{"compound": "neodymium manganese palladium oxide Nd2MnPdO6", "space_group": "P21/c", "method": "r2SCAN+U", "remark": "4f moments left out", "largest atom-resolved magnetic moment [μ_B]": 3.76, "saturation magnetization [T]": 0.00, "ferromagnetic stabilization energy relative to the lowest competing magnetic order [meV per magnetic atom]": -53}
{"compound": "potassium niobium selenide KNbSe2", "space_group": "P63/mmc", "system": "temperature: 300", "method": "HSE06", "lattice thermal cond. κ_latt ∥ c (T = 300 K, HSE06, Boltzmann eq.) [W m-1 K-1]": 3.86}